IrN2 (P21/c), Al substituting for N (site 1 of 2), 1 in 24
functional: r²SCAN
a-axis lattice constant: 4.883 Å
lattice constant b: 4.943 Å
lattice parameter c: 4.948 Å
average nearest-neighbor distance at the doped site: 1.708 Å
atomic volume change ΔΩ/Ω<sub>0</sub>: 3.263 %

β-Li3TaO4 (C2/c), Pd substituting for Li (site 1 of 3), 1 in 12
functional: HSE
a-axis lattice constant: 8.476 Å
lattice constant b: 9.011 Å
lattice parameter c: 9.203 Å
⟨d<sub>NN</sub>⟩ (dopant site, 4-fold coordination): 2.219 Å
atomic volume change ΔΩ/Ω<sub>0</sub>: 4.651 %